{"compound": "RbAuBr3", "space_group": "I4/mmm", "method": "r²SCAN+rVV10", "formation energy [eV per atom]": -0.96}
{"compound": "CaAl2Se4", "space_group": "R-3m, No. 166", "method": "r²SCAN+rVV10", "formation energy [eV per atom]": -1.30}
{"compound": "Y3Ni2Ge3Si", "space_group": "Amm2, No. 38", "method": "r²SCAN", "formation energy [eV per atom]": -0.79}
{"compound": "CaB2S4", "space_group": "I-4, No. 82", "method": "PBE0", "formation energy [eV per atom]": -0.95}
{"compound": "LiSnCl3", "space_group": "R3c", "method": "HSEsol", "formation energy [eV per atom]": -1.41}
{"compound": "La4SbO4I", "space_group": "Cmmm", "method": "PBE", "formation energy [eV per atom]": -2.84}
{"compound": "Ge5As4", "space_group": "C2/m", "method": "r²SCAN", "formation energy [eV per atom]": -0.03}
{"compound": "MnFeSe2", "space_group": "P-4m2, No. 115", "method": "r²SCAN", "formation energy [eV per atom]": -0.59}
{"compound": "Eu(PF6)F", "space_group": "Cm, No. 8", "method": "r²SCAN+rVV10", "formation energy [eV per atom]": -3.25}
{"compound": "ZrMn4P2", "space_group": "P4_2/mnm, No. 136", "method": "r²SCAN", "formation energy [eV per atom]": -0.69}
{"compound": "trigonal GST-225", "method": "r²SCAN+rVV10", "formation energy [eV per atom]": -0.09, "lab value": "formation enthalpy = -96.16 kJ/mol, or -0.1107 eV/atom (layered tetradymite-like, 298 K, silver-saturated, extrapolated from 455-505 K, EMF of galvanic cells)"}
{"compound": "barium diiodide", "space_group": "Fm-3m, No. 225", "method": "PBE", "formation energy [eV per atom]": -1.83, "lab value": "BaI2 (PbCl2 type, Pnma): formation enthalpy = -144 kcal/mol (298 K)"}
{"compound": "CsInBr4", "space_group": "I-4, No. 82", "method": "r²SCAN+rVV10", "formation energy [eV per atom]": -1.39}
{"compound": "NaIr4Ga2", "space_group": "P4_2/mnm, No. 136", "method": "r²SCAN", "formation energy [eV per atom]": -0.15}
{"compound": "Rb2KMnCl5", "space_group": "P4/mmm, No. 123", "method": "r²SCAN+rVV10", "formation energy [eV per atom]": -2.10}
{"compound": "CsMn(CN)3", "space_group": "Fm-3m, No. 225", "method": "r²SCAN", "formation energy [eV per atom]": -0.24}
{"compound": "calcium dichloride", "space_group": "P-62m, No. 189", "method": "r²SCAN+rVV10", "formation energy [eV per atom]": -2.76, "lab value": "CaCl2 (Pnnm): formation enthalpy = -795.4 kJ/mol (298 K)"}
{"compound": "LiCuPdI6", "space_group": "R3, No. 146", "method": "r²SCAN+rVV10", "formation energy [eV per atom]": -0.42}
{"compound": "SrAg2SnSe4", "space_group": "I-42m, No. 121", "system": "nonmagnetic calculation", "method": "HSEsol", "formation energy [eV per atom]": -0.79}
{"compound": "CsHTeO3", "space_group": "P1, No. 1", "method": "r²SCANh", "formation energy [eV per atom]": -1.28}
{"compound": "MnFeO4", "space_group": "Cmcm", "method": "r²SCAN+U", "formation energy [eV per atom]": -1.40}
{"compound": "Cs4AgCl5", "space_group": "C2, No. 5", "method": "r²SCAN+rVV10", "formation energy [eV per atom]": -2.00}
{"compound": "Chevrel-phase SrMo6S8", "method": "r²SCAN", "formation energy [eV per atom]": -1.05}
{"compound": "CeBe3Ta4O12", "space_group": "P-1, No. 2", "method": "r²SCAN+U", "formation energy [eV per atom]": -2.66}
{"compound": "Na2UF6", "space_group": "Immm", "method": "r²SCAN", "formation energy [eV per atom]": -3.62}
{"compound": "MnNiSi", "space_group": "P-62m, No. 189", "method": "r²SCAN", "formation energy [eV per atom]": -0.52}
{"compound": "NaTcO(PO4)", "space_group": "Pna21", "method": "r²SCAN", "formation energy [eV per atom]": -2.13}
{"compound": "MgCoSi", "space_group": "Pnma", "method": "r²SCAN", "formation energy [eV per atom]": -0.31}
{"compound": "Cs2Au3Se2Cl", "space_group": "R-3m, No. 166", "method": "PBE", "formation energy [eV per atom]": -0.82}
{"compound": "AcN", "space_group": "Pnma", "method": "r²SCAN+rVV10", "formation energy [eV per atom]": -1.36}
{"compound": "Cu2NiCrO4", "space_group": "P2/m, No. 10", "method": "r²SCAN+U", "formation energy [eV per atom]": -1.35}
{"compound": "Sr5PdZn4", "space_group": "P-1, No. 2", "method": "r²SCAN", "formation energy [eV per atom]": -0.29}